Simulation summary

We ran r²SCAN on Nb3Ru4In (R-3m) (+1.5% biaxial strain in the (0001) plane, other dimensions held) and found that its average DOS within approximately ±0.2 eV of the Fermi level is 1.102 states/eV per atom, its energy relative to the unstrained structure is 11.19 meV atom⁻¹ and its direction-averaged in-plane stress σ$_{ip}$ (positive for tension) is 6.954 GPa.
We ran PBEsol on rhombohedral BiRuF$_6$ (No. 148) and found that its average DOS within approximately ±0.2 eV of the Fermi level is 0.894 states/eV per atom, its spin polarization near E$_F$ is -99.85 % and its max. atomic spin moment m$_s$ is 0.821 μB.